Pd6NiSn (space group P4/mmm) | SOGGA | computed band gap E<sub>g</sub>: 0.00 eV
Sc4PtNi2Au (space group R-3m), (10-10) surface, 3.9 Å film | hybrid DFT (HSE06) | computed band gap E<sub>g</sub>: 0.00 eV
trigonal KLiRhF<sub>6</sub> (space group P312), (11-20) face, 10.5 Å slab | hybrid DFT (HSE06) | computed band gap E<sub>g</sub>: 0.97 eV
orthorhombic ZrPdIn<sub>2</sub> (space group Cmcm) | hybrid DFT (HSE06) | computed band gap E<sub>g</sub>: 0.00 eV
tetragonal Ti<sub>4</sub>VN<sub>4</sub> (space group I4/m), (001) face, 6.3 Å slab | TM | computed band gap E<sub>g</sub>: 0.00 eV
trigonal HfZr<sub>2</sub>SiC<sub>4</sub> (space group P3m1), (11-20) face, 3.4 Å slab | DFT-PBEsol | computed band gap E<sub>g</sub>: 1.04 eV
orthorhombic ZnVO<sub>3</sub> (space group Pnma), (001) face, 10.1 Å slab | hybrid DFT (HSE06) (remark: doubtful) | computed band gap E<sub>g</sub>: 0.47 eV
tetragonal Ta<sub>3</sub>In (space group P4/mmm), (110) face, 7.2 Å slab | r²SCAN+D3(BJ) | computed band gap E<sub>g</sub>: 0.00 eV
Sc3CoIn2 (space group P4/mmm), (110) surface, 9.0 Å film | hybrid DFT (HSE06) | computed band gap E<sub>g</sub>: 0.00 eV
monoclinic Ag<sub>2</sub>SbF<sub>8</sub> (space group C2/m), (010) face, 7.7 Å slab | hybrid DFT (HSE06) | computed band gap E<sub>g</sub>: 0.00 eV
HfW2TiO8 (space group Imm2), (010) surface, 10.2 Å film | DFT-PBEsol | computed band gap E<sub>g</sub>: 0.00 eV
tetragonal BeHgPb<sub>2</sub>S<sub>4</sub> (space group P-42m) | hybrid DFT (HSE06) | computed band gap E<sub>g</sub>: 0.89 eV